According to r²SCAN, the (010) face of LaSiP3 (No. 14) (P termination above La) has a γ_surf of 0.95 J/m².
At the r2SCAN with HSE06 band edges level, a Mg-on-In substitution (Mg_In) in stannite CuZn2InS4 (No. 121) (remark: further charges may be stable) shows a ZPL (e⁻ capture at q = 0) of 1.68 eV, a lattice relaxation energy for electron capture by the 0 charge state of 0.11 eV, an emission peak energy for radiative electron capture in charge state 0 of 1.57 eV and a 300 K emission peak width (FWHM) for capture of a CBM electron by the 0 charge state of 0.18 eV.
According to r2SCAN with HSE06 band edges, Al on Ge's site in K3Ge(OH)S3·H2O (P-1) (in equilibrium with the phases into which the crystal would decompose) (remark: further charges may be stable) has a defect formation energy of the 0 charge state for EF at the valence band edge of 2.62 eV and a defect formation energy of the -1 charge state for EF at the valence band edge of 4.37 eV.
At the HSE06 level, a F-on-Te substitution (F_Te) in InSiTe (No. 166) shows an ε(−1/+1) − Ev of 0.69 eV and an Ec − ε(−1/+1) of 0.21 eV.
According to r2SCAN+rVV10, the (101) surface of Rb2MoS4 (Pnma) (ending in Rb over 2 S, S, Mo, Rb, RbS2 and S) has a γ_surf of 0.30 J/m².
According to r²SCAN, the (110) face of pyrite-type ZnSe2 (No. 205) (Se termination above Zn2Se2) has a displacement of surface selenium atoms away from the middle of the slab of 0.12 Å.
According to r2SCAN+rVV10, the (011) surface of C16H12CdN10S2 (P-1) (ending in H over CH, from the bulk band edges) has a conduction band minimum below the vacuum level of 2.56 eV.
At the r²SCAN level, the (001) face of YPd2GeSi (No. 107) (half a layer of Ge termination above Y and, on the other side, half a layer of Ge termination above 2 Pd) shows a mean specific surface energy of 1.36 J/m² and a mean direction-averaged surface stress (tensile positive) of 1.5 N/m.